Simulation summary

r2SCAN+rVV10 predicts that BiGeTe3 (P-31m) has a shear modulus of 13 GPa and a Young's modulus of 33 GPa. r2SCAN-L gives Sr2Ge (Fm-3m) a density of 3.69 g/cm³. r2SCAN+rVV10, against HSE06's band edges gives hydrogen in an interstitial position (H_i) in 2H-SiC a defect's donor level, below the conduction-band bottom of 1.38 eV, a defect's acceptor level, above the valence-band top of 1.78 eV, a defect's deepest level, from the nearer band edge of 1.38 eV and a formation energy of interstitial H⁺ at the valence-band top of 1.39 eV. HSE06 predicts that corundum-type Mg4Ta2O9 (P-3c1) has a calculated band gap of 6.03 eV. r2SCAN gives Zr2NiSi4SbTe (P4mm) a net moment of 0.00 μB/atom. r2SCAN+rVV10 predicts that LiCa4GaAs2Te3 (P21/c) has a volume of 26.9 Å³/atom. r2SCAN+rVV10 predicts that the (100) surface plane of Ti(NO3)4 (P21/c) has a surface energy of 0.15 J/m2. r2SCAN gives NaSbO2 (Ccc2) a density of 4.12 g/cm³ and a cohesive energy of 3.88 eV/atom.